Calculated properties

Cu on Zn's site next to Li on Zn's site in wurtzite ZnO (P63mc) (charge -1, spin 1/2, about Cs symmetry, nucleus: O with 1 Cu at 1.86 Å, 2 Zn at 1.94 Å and 1 Li at 2.03 Å, 1.86 Å from the atom with the most spin) was studied in r²SCAN on HSE06 geometries, where its electric quadrupole interaction constant eQV_zz/h of O-17 equals 3.63 MHz and its spin-up minus spin-down electron count in the atom's Voronoi cell equals 0.155 electrons.
Within DFT-HSE06, a Si dangling bond (backed by three O) near the interface of SiO2 on Si0.5Ge0.5(001) strained to Si (3.6 Å into the amorphous SiO2 from interface 2, total charge 0, reaction: Si-H + HCl → Si-Cl + H2) (remark: one path at one site in one model; the products have a lower arrangement; not checked against measurements) is found to have an energy of the final state with respect to the neutral passivated site alone and a free HCl molecule of -0.28 eV.
the aqueous cleavage of the Si-O bond of SiF3-OSO2OH (a cluster model of SiO2 in sulfuric acid) by water (helped by H3PO4) (plus 3 explicit H2O, etchant conc. 1 M, proceeding associatively) was studied in ωB97M-V/SMD//B3LYP-D4 (remark: this method missed its lab check; a lower path may exist), where its effective activation Gibbs energy at 25 °C (maximum rise above the lowest preceding minimum, reactants included) equals 28.1 kJ/mol.
Substitutional iridium on the antimony site (Ir_Sb) in BiSbTe3 (P2/m, no. 10) (ordered alloy) was studied in DD-RSH-CAM (remark: this method missed its lab check), where its only stable charge state q equals 0.00 e.
the gas-phase dissociative electron attachment e⁻ + Cu(acac)(py) → Cu(acac)⁻ + pyridine (acac: acetylacetonato, py: pyridine) was studied in PBE0-D3(BJ)//ωB97X-D3(BJ) (remark: not checked against measurements), where its thermochemical threshold Eth(0 K) equals 0.95 eV.
Within RPBE//r²SCAN+rVV10, the reaction O-Cu(hfac)* + H2 → O-CuH* + Hhfac (co-reactant's ligand exchange; following O-H* + Cu(hfac)2 → O-Cu(hfac)* + Hhfac; the grafted Cu is bonded to one O of the surface) on α-cristobalite SiO2(101) with 4.9 single silanols per nm² (1.63 nm² cell) (remark: not checked against measurements) is found to have a reactant adsorption energy (negative if bound) of 0.08 eV, an energy of the separated products relative to the separated reactants of 0.70 eV, a product-complex energy relative to the separated reactants (products adsorbed, not yet desorbed) of 1.06 eV and an energy cost of desorbing the gaseous product from the surface of -0.36 eV.
cyclopentadienyl tris(dimethylamido)zirconium on clean Ti(0001) (molecularly adsorbed at 0.84 per nm²) was studied in r²SCAN+rVV10 (remark: this method missed its lab check; partly dissociated, with a bond stretched by over 18%; may include a change of the slab's magnetic state; the slab's magnetism is unchecked; the slab's magnetism is probably much exaggerated; at best metastable, as a reacted form is lower in r2SCAN+rVV10), where its energy of adsorption, negative when adsorption is favorable equals -4.23 eV.
Within PBEsol (partly with r²SCAN force constants) + T-matrix and Boltzmann transport, Pd on Al's site in wurtzite AlN (P63mc) (charge -3, no free-carrier scattering, 1e20 defects/cm³) (remark: the same calculation in r2SCAN missed its lab check on dopants that give free carriers; the defect's scattering is probably a little low; from a small supercell, whose images affect the defect strongly; rough, as an atom is too loosely held to be harmonic) is found to have a mode-averaged phonon-defect scattering rate at 2 THz with only the interatomic force constants (IFCs) perturbed of 2.8 ns⁻¹, a mode-averaged phonon-defect scattering rate at 3 THz with only the interatomic force constants (IFCs) perturbed of 7.3 ns⁻¹, a mode-averaged phonon-defect scattering rate at 4 THz with only the interatomic force constants (IFCs) perturbed of 23 ns⁻¹, a mode-averaged phonon-defect scattering rate at 6 THz with only the interatomic force constants (IFCs) perturbed of 240 ns⁻¹, a mode-averaged phonon-defect scattering rate at 8 THz with only the interatomic force constants (IFCs) perturbed of 190 ns⁻¹ and a mode-averaged phonon-defect scattering rate at 12 THz with only the interatomic force constants (IFCs) perturbed of 160 ns⁻¹.
Within CCSD(T)//ωB97X-D3(BJ), the gas-phase dissociative ionization e⁻ + PdCp(NH2) → Pd(NH2) + Cp⁺ + 2 e⁻ (remark: not checked against measurements; some of this molecule's thresholds have a large triples correction) is found to have a thermochemical threshold Eth(0 K) of 11.00 eV.
the aqueous cleavage of the Si-O bond of Si(CH3)(OH)2-OSiH3 (a cluster model of a low-k organosilicate) by water (6 further explicit waters, in pure water, associative path) was studied in ωB97M-V/C-PCM//B3LYP-D4 (remark: this method missed its lab check; in ωB97M-V/SMD it lies below a neighboring minimum, so is no barrier from that side), where its ΔG‡(TS1) relative to separated reactants (Si–O formation + 2 H transfers, 25 °C) equals 100.6 kJ/mol.
One impact of a neutral 25 eV Kr atom on pristine Ru(0001) (normal incidence, impact line 0.77 Å from a top Ru atom and 1.30 Å from another Ru atom 2.0 Å below the top, slab at 0 K, at peak force on the projectile) was studied in DFT-r2SCAN (remark: not checked against measurements; one trajectory, not a mean), where its E_pot relative to the resting slab plus the isolated projectile equals 12.90 eV.
Within HISS + one-dimensional multiphonon theory with HSE06 coupling, substitutional aluminum on the hafnium site complexed with substitutional aluminum on the hafnium site (Al_Hf–Al_Hf) in m-hafnium(IV) oxide (total magnetic moment 1 μB for q = +1 and 0 μB for q = 0) (remark: the same atoms are lower as another defect; the host also self-traps holes; near or past the s-wave limit, so it only shows fast capture; such values missed their lab check badly, and real capture can be far faster) is found to have a direct non-radiative multiphonon capture cross-section for holes at 300 K, defect initially in charge state 0 of 1.5e-14 cm².
Within PBEsol on r²SCAN geometries, Bi migration by the vacancy mechanism in TaC (Fm-3m) (on C's site, paired with a vacancy of C, rich limits set by the pure elements or spontaneous vacancies, ignoring other compounds) (remark: the same calculation in r2SCAN missed its lab check; may not be converged with the cell's size; diffusion in real samples may be far faster) is found to have a Q with thermal equilibrium vacancies (Ta-rich limit) of 3.58 eV and a Q with thermal equilibrium vacancies (C-rich limit) of 4.01 eV.
Within ωB97M-V/SMD//B3LYP-D4 with no outer waters and a literature proton hydration energy, the aqueous equilibrium [Pb(C6H5N3)(H2O)4]²⁺ + H2O ⇌ [Pb(C6H4N3)(H2O)5]⁺ + H⁺ (ligand, in any protonation state: benzotriazole) (remark: this method missed its lab check; the method's mean absolute error on like measurements is 4.1 log units) is found to have an acid ionization constant (pK_a) at 25 °C of 4.5 and a standard Gibbs free energy of reaction at 25 °C of 25.4 kJ/mol.
Substitutional yttrium on the iridium site (Y_Ir) in IrAl (Pm-3m, no. 221) was studied in optB86b-vdW on r²SCAN geometries (remark: not checked against measurements; may not be converged with the cell's size), where its dissolution energy of Y with elemental bulk Y and Ir as reference states equals 3.22 eV.
Substitutional iridium on the tungsten site (Ir_W) in tungsten silicide (I4/mmm, no. 139) was studied in DFT-r2SCAN (remark: not checked against measurements; may not be converged with the cell's size), where its dissolution energy of Ir with elemental bulk Ir and W as reference states equals 1.20 eV.